Calculated properties

compound, space group, method, isochoric specific heat at 298 K [J/(g K)]
SrCu2O3, Cmmm, DFT (r2SCAN), 0.474